Compound; Symmetry; Method; Result
monoclinic Rb2Tl2PoO6; #12; r2SCAN; "electron effective mass mn* (density of states) 2.6 m_e; 300 K effective density of conduction-band states NC 1.1e+20 cm⁻³; E_CB2 − E_CB1 0.95 eV; hole effective mass 11 m_e; mdh* 17 m_e; effective density of states in the valence band at 300 K 1.8e+21 cm⁻³"
LiMn3CrO8; R3m; r²SCAN+U; "electron effective mass mn* (density of states) 1.5 m_e; 300 K effective density of conduction-band states NC 4.7e+19 cm⁻³; energy separation to the next conduction band of the same spin 0.08 eV; exchange splitting between the conduction band minima of the two spin channels 0.21 eV; hole effective mass 3.2 m_e; mdh* 6.1 m_e"
monoclinic CsRbTiTe3; #12; r²SCAN+rVV10; "electron effective mass mn* (density of states) 5.9 m_e; 300 K effective density of conduction-band states NC 3.6e+20 cm⁻³; E_CB2 − E_CB1 0.58 eV; hole effective mass 1.7 m_e; mdh* 1.8 m_e; effective density of states in the valence band at 300 K 5.8e+19 cm⁻³"
monoclinic TlBe2F5; #15; r2SCAN; "electron effective mass mn* (density of states) 0.75 m_e; 300 K effective density of conduction-band states NC 1.6e+19 cm⁻³; E_CB2 − E_CB1 0.71 eV; hole effective mass 4.1 m_e; mdh* 11 m_e; effective density of states in the valence band at 300 K 9.6e+20 cm⁻³"
MgMn5O9F; P1; r²SCAN+U; "electron effective mass mn* (density of states) 2.2 m_e; 300 K effective density of conduction-band states NC 7.9e+19 cm⁻³; energy separation to the next conduction band of the same spin 0.15 eV; exchange splitting between the conduction band minima of the two spin channels 0.48 eV; hole effective mass 16 m_e; mdh* 16 m_e"
triclinic ordered Mg0.5Cd0.5S; #1; r2SCAN; "electron effective mass mn* (density of states) 0.23 m_e; 300 K effective density of conduction-band states NC 2.8e+18 cm⁻³; E_CB2 − E_CB1 1.49 eV; hole effective mass 1.3 m_e; mdh* 4.1 m_e; effective density of states in the valence band at 300 K 2.1e+20 cm⁻³"
orthorhombic ordered Rb0.8K0.2H; #71; r²SCAN+rVV10; "electron effective mass mn* (density of states) 1.1 m_e; 300 K effective density of conduction-band states NC 2.9e+19 cm⁻³; E_CB2 − E_CB1 0.12 eV; hole effective mass 1.4 m_e; mdh* 3.6 m_e; effective density of states in the valence band at 300 K 1.7e+20 cm⁻³"
natisite-type Na2TiGeO5; -; r2SCAN; "electron effective mass mn* (density of states) 7.3 m_e; 300 K effective density of conduction-band states NC 5e+20 cm⁻³; E_CB2 − E_CB1 0.00 eV; hole effective mass 2.8 m_e; mdh* 4.8 m_e; effective density of states in the valence band at 300 K 2.6e+20 cm⁻³"
orthorhombic K2VF5; #71; r²SCAN+U; "electron effective mass mn* (density of states) 37 m_e; 300 K effective density of conduction-band states NC 5.7e+21 cm⁻³; energy separation to the next conduction band of the same spin 1.25 eV; mdh* 38 m_e; effective density of states in the valence band at 300 K 5.8e+21 cm⁻³; VB1–VB2 splitting in the spin channel of the VBM 0.00 eV"
monoclinic Hf2(PO4)2(SeO4); #9; r2SCAN; "electron effective mass mn* (density of states) 3.3 m_e; 300 K effective density of conduction-band states NC 1.5e+20 cm⁻³; E_CB2 − E_CB1 0.26 eV; hole effective mass 6.7 m_e; mdh* 7.2 m_e; effective density of states in the valence band at 300 K 4.8e+20 cm⁻³"
LiMgIrO4; Imma; r2SCAN; "electron effective mass mn* (density of states) 7.0 m_e; 300 K effective density of conduction-band states NC 4.7e+20 cm⁻³; energy separation to the next conduction band of the same spin 0.10 eV; hole effective mass 1.6 m_e; mdh* 5.4 m_e; effective density of states in the valence band at 300 K 3.1e+20 cm⁻³"
monoclinic CsTl2NbF8; #10; r2SCAN; "electron effective mass mn* (density of states) 12 m_e; 300 K effective density of conduction-band states NC 1e+21 cm⁻³; E_CB2 − E_CB1 0.01 eV; hole effective mass 3.0 m_e; mdh* 4.0 m_e; effective density of states in the valence band at 300 K 2e+20 cm⁻³"
Ac2H2TeS; P-3m1; r2SCAN; "electron effective mass mn* (density of states) 0.36 m_e; 300 K effective density of conduction-band states NC 5.5e+18 cm⁻³; E_CB2 − E_CB1 0.55 eV; hole effective mass 2.2 m_e; mdh* 4.0 m_e; effective density of states in the valence band at 300 K 2e+20 cm⁻³"
rhombohedral Na2InGaF6; #146; r2SCAN; "electron effective mass mn* (density of states) 0.80 m_e; 300 K effective density of conduction-band states NC 1.8e+19 cm⁻³; E_CB2 − E_CB1 2.35 eV; hole effective mass 4.4 m_e; mdh* 15 m_e; effective density of states in the valence band at 300 K 1.4e+21 cm⁻³"
tetragonal YAlO2S; #99; r2SCAN; "electron effective mass mn* (density of states) 0.53 m_e; 300 K effective density of conduction-band states NC 9.7e+18 cm⁻³; E_CB2 − E_CB1 0.77 eV; hole effective mass 1.3 m_e; mdh* 5.9 m_e; effective density of states in the valence band at 300 K 3.6e+20 cm⁻³"
antifluorite Na2S; Fm-3m; r2SCAN; "electron effective mass mn* (density of states) 0.32 m_e; 300 K effective density of conduction-band states NC 4.4e+18 cm⁻³; hole effective mass 2.9 m_e; mdh* 12 m_e; effective density of states in the valence band at 300 K 1e+21 cm⁻³; energy separation ΔE to the next valence band 0.00 eV"
monoclinic Ba5Bi5O13; #5; r2SCAN; "electron effective mass mn* (density of states) 1.2 m_e; 300 K effective density of conduction-band states NC 3.3e+19 cm⁻³; E_CB2 − E_CB1 0.21 eV; hole effective mass 0.53 m_e; mdh* 0.57 m_e; effective density of states in the valence band at 300 K 1.1e+19 cm⁻³"
tetragonal CaPaNb2O8; #82; r2SCAN; "electron effective mass mn* (density of states) 11 m_e; 300 K effective density of conduction-band states NC 9.7e+20 cm⁻³; energy separation to the next conduction band of the same spin 0.02 eV; hole effective mass 27 m_e; mdh* 16 m_e; effective density of states in the valence band at 300 K 1.6e+21 cm⁻³"
InNbF6; Fm-3m; r2SCAN; "electron effective mass mn* (density of states) 37 m_e; 300 K effective density of conduction-band states NC 5.7e+21 cm⁻³; E_CB2 − E_CB1 0.00 eV; hole effective mass 1.5 m_e; mdh* 3.4 m_e; effective density of states in the valence band at 300 K 1.6e+20 cm⁻³"
tetragonal spinel LiZnNbO4; -; r2SCAN; "electron effective mass mn* (density of states) 1.0 m_e; 300 K effective density of conduction-band states NC 2.6e+19 cm⁻³; E_CB2 − E_CB1 0.51 eV; hole effective mass 3.0 m_e; mdh* 2.9 m_e; effective density of states in the valence band at 300 K 1.2e+20 cm⁻³"
orthorhombic C10H10Cl5FeN2; #40; r²SCAN+rVV10; "electron effective mass mn* (density of states) 22 m_e; 300 K effective density of conduction-band states NC 2.5e+21 cm⁻³; energy separation to the next conduction band of the same spin 0.00 eV; hole effective mass 3.1 m_e; mdh* 8.2 m_e; effective density of states in the valence band at 300 K 5.9e+20 cm⁻³"
trigonal GaGeAsS; #156; r²SCAN+rVV10; "electron effective mass mn* (density of states) 0.99 m_e; 300 K effective density of conduction-band states NC 2.5e+19 cm⁻³; E_CB2 − E_CB1 0.58 eV; hole effective mass 0.40 m_e; mdh* 1.2 m_e; effective density of states in the valence band at 300 K 3.2e+19 cm⁻³"
triclinic MnTi5(PO4)6; #1; r²SCAN+U; "electron effective mass mn* (density of states) 18 m_e; 300 K effective density of conduction-band states NC 2e+21 cm⁻³; energy separation to the next conduction band of the same spin 0.25 eV; mdh* 17 m_e; effective density of states in the valence band at 300 K 1.8e+21 cm⁻³; VB1–VB2 splitting in the spin channel of the VBM 0.13 eV"
Bi2SnS4; R-3m; r²SCAN+rVV10; "electron effective mass mn* (density of states) 0.54 m_e; 300 K effective density of conduction-band states NC 1e+19 cm⁻³; E_CB2 − E_CB1 0.92 eV; hole effective mass 0.56 m_e; mdh* 1.9 m_e; effective density of states in the valence band at 300 K 6.5e+19 cm⁻³"
monoclinic Rb2KGaBr4; #10; r²SCAN+rVV10; "electron effective mass mn* (density of states) 0.88 m_e; 300 K effective density of conduction-band states NC 2.1e+19 cm⁻³; E_CB2 − E_CB1 0.79 eV; hole effective mass 4.3 m_e; mdh* 7.1 m_e; effective density of states in the valence band at 300 K 4.7e+20 cm⁻³"
Na2Ga2GeSe6; Fdd2; r²SCAN+rVV10; "electron effective mass mn* (density of states) 0.32 m_e; 300 K effective density of conduction-band states NC 4.6e+18 cm⁻³; E_CB2 − E_CB1 0.35 eV; hole effective mass 1.4 m_e; mdh* 1.4 m_e; effective density of states in the valence band at 300 K 4e+19 cm⁻³"
yavapaiite-type BaGe(PO4)2; -; r2SCAN; "electron effective mass mn* (density of states) 0.65 m_e; 300 K effective density of conduction-band states NC 1.3e+19 cm⁻³; E_CB2 − E_CB1 1.47 eV; hole effective mass 2.4 m_e; mdh* 5.1 m_e; effective density of states in the valence band at 300 K 2.9e+20 cm⁻³"
rhombohedral CsAg2CeCl6; #148; r²SCAN+U; "electron effective mass mn* (density of states) 34 m_e; 300 K effective density of conduction-band states NC 5e+21 cm⁻³; energy separation to the next conduction band of the same spin 0.00 eV; exchange splitting between the conduction band minima of the two spin channels 0.83 eV; mdh* 23 m_e; effective density of states in the valence band at 300 K 2.7e+21 cm⁻³"
monoclinic KAgCl2; #14; r²SCAN+rVV10; "electron effective mass mn* (density of states) 0.48 m_e; 300 K effective density of conduction-band states NC 8.4e+18 cm⁻³; E_CB2 − E_CB1 2.05 eV; hole effective mass 3.3 m_e; mdh* 3.4 m_e; effective density of states in the valence band at 300 K 1.5e+20 cm⁻³"
orthorhombic La4FeSb2S10; #57; r2SCAN; "electron effective mass mn* (density of states) 3.2 m_e; 300 K effective density of conduction-band states NC 1.4e+20 cm⁻³; energy separation to the next conduction band of the same spin 0.02 eV; hole effective mass 2.7 m_e; mdh* 3.3 m_e; effective density of states in the valence band at 300 K 1.5e+20 cm⁻³"
Bi2WO6; P42/mnm; r2SCAN; "electron effective mass mn* (density of states) 1.1 m_e; 300 K effective density of conduction-band states NC 2.9e+19 cm⁻³; E_CB2 − E_CB1 0.00 eV; hole effective mass 0.54 m_e; mdh* 0.84 m_e; effective density of states in the valence band at 300 K 1.9e+19 cm⁻³"
tetragonal Tl4InSbCl12; #123; r²SCAN+rVV10; "electron effective mass mn* (density of states) 0.73 m_e; 300 K effective density of conduction-band states NC 1.6e+19 cm⁻³; E_CB2 − E_CB1 2.66 eV; hole effective mass 2.0 m_e; mdh* 4.2 m_e; effective density of states in the valence band at 300 K 2.2e+20 cm⁻³"